## H/Si(100)-(2×1) with one H at each end of every dimer, reaction Si-H* + Zr(MeCp)2Me(OMe) → Si-Zr(MeCp)2(OMe)* + CH4 (ligand exchange on a hydrogen-ended surface), periodic cell with a 1.18 nm² cross section
HSE06-D3(BJ)//r2SCAN+rVV10 with a ωB97M-V cluster correction results
remark: not checked against measurements; crowded by its periodic images
activation barrier (from the adsorbed state): 1.52 eV
transition-state energy (relative to the separated reactants): 0.74 eV
reverse barrier (from the adsorbed products): 1.82 eV
overall barrier (largest rise from any state to a later one, desorption included): 1.52 eV

## V_Si plus added H close to the interface between Si3N4 and Si(001), 1.2 angstroms inside the silicon from interface 1
r2SCAN results
remark: one site in one model; this method missed its lab check
N-H bond length (charge state -1): 1.013 Å
harmonic N-H stretch wavenumber (charge state -1): 3479 cm-1
anharmonic N-H stretch wavenumber (charge state -1): 3301 cm-1
harmonic N-D stretch wavenumber (charge state -1): 2542 cm-1
anharmonic N-D stretch wavenumber (charge state -1): 2447 cm-1

## α-cristobalite SiO2(101) surface with 4.9 single silanol groups/nm², reaction O-H* + InMe2(dmp) → O-InMe(dmp)* + CH4 (first ligand exchange; dmp = 3-dimethylaminopropyl), periodic cell with a 1.63 nm² cross section
r2SCAN+rVV10 results
H-C distance at the transition state (a bond that the reaction forms): 1.44 Å
In-O distance at the transition state (a bond that the reaction forms): 2.99 Å
O-H distance at the transition state (a bond that the reaction breaks): 1.20 Å
In-C distance at the transition state (a bond that the reaction breaks): 2.41 Å
lower bound on the transition state's imaginary frequency: 973 cm-1

## aqueous [MoO3(C6H5O3)(OH)]²⁻, distorted octahedral, singlet, ligand bound by 1 carbonyl O and 1 phenolic O; ligand, in any protonation state: maltolate
B3LYP-D4/C-PCM with no outer waters results
bond length from Mo to the ligand's phenolic O: 2.211 Å
bond length from Mo to the ligand's carbonyl O: 2.408 Å
shortest bond length from Mo to oxo: 1.751 Å
longest bond length from Mo to oxo: 1.770 Å
bond length from Mo to hydroxide: 2.094 Å

## the gas-phase dissociative electron attachment e⁻ + Sn(vinyl)3 → Sn(vinyl)2 + C2H3⁻
CCSD(T)//ωB97X-D3(BJ) results
remark: not checked against measurements
thermochemical threshold energy at 0 K: 1.20 eV

## F on O's site in amorphous In-Ga-Zn oxide (In:Ga:Zn = 1:4:1), mean over 4 sites with 3 Ga around the replaced O
HSE06 results
remark: a learned potential made the glass; not checked against measurements; some of the neutral vacancies are shallow in r2SCAN, and may ionise in a larger cell
Fermi level, counted upwards from the conduction band minimum, at which the ion takes two electrons and parts into a neutral O vacancy and a distant ion (charge +1): 0.19 eV

## amorphous InGaZnO4 slab bearing 6.9 OH per square nanometer of surface, band of the bend of OH bonded to Ga (one mode per cell) at the reacting site before the step O-H* + Si2Cl6 → O-Si(SiCl3)Cl2* + HCl (SiCl3 = trichlorosilyl), lateral cell size 1.2 nm²
rev-vdW-DF2 results
remark: such values missed their lab check in r2SCAN+rVV10; one small patch, and a learned potential made the glass
harmonic wavenumber: 871 cm-1

## amorphous InGaO_x (In/Ga = 1/5), O atom (bonded to 2 In and 1 Ga; 3.21 Å from the defect) at an O vacancy holding one H (charge -1; as H on metal; the missing O was bonded to 1 In and 2 Ga; nearest metals In at 1.8 Å, Ga at 2.0 Å, Ga at 2.2 Å, Ga at 3.3 Å and Ga at 3.5 Å)
r2SCAN results
remark: such values missed their lab check; a learned potential made the glass; metals trap two of the electrons, and in HSE06 such forms are almost never as stable as charge +1
quadrupole coupling C_Q of ¹⁷O: 3.47 MHz
field-gradient asymmetry η: 0.44

## PtF6···HN(CH3)2 reactant complex on the gas-phase protonolysis pathway to Pt(N(CH3)2)F5 + HF, triplet multiplicity
PBE0-D3(BJ)//ωB97X-D3(BJ) results
remark: not checked against measurements; strong spin-orbit coupling is left out
enthalpy at 298 K relative to the separated reactants: -264.7 kJ/mol

## O-vacancy-bound H (one per vacancy) in a-In2O3 with 150 atoms per cell, site average
HISS results
remark: a learned potential made the glass; not checked against measurements; in r2SCAN it would probably ionise first at most sites
lowest single-hop barrier (charge +1, H moves among the metals): 1.46 eV

## CH2CHCH2/NiSi2(111) (Si-terminated, Si precoverage 2.6 nm⁻²), simulation cell of 1.15 nm² in the surface plane
optB88-vdW//rev-vdW-DF2 results
remark: the same calculation in rev-vdW-DF2 missed its lab check on clean surfaces
formation energy (against CH4(g) and H2(g)): 2.31 eV
change in adsorption energy from the clean surface (positive if weaker): 0.18 eV

## reaction H2* + O* → OH* + H* on Si-terminated Mo3Si(110) precovered with 14.8 O per nm², simulation cell of 1.35 nm² in the surface plane
rev-vdW-DF2 results
remark: the layer has a lower arrangement that the search missed; the surface itself rearranges
H-H distance in the transition state (breaking bond): 0.89 Å
H-O distance in the transition state (forming bond): 1.38 Å
magnitude of the transition state's imaginary frequency (rigid slab): 586 cm-1
net Bader charge on the adsorbate in the transition state: -1.26 e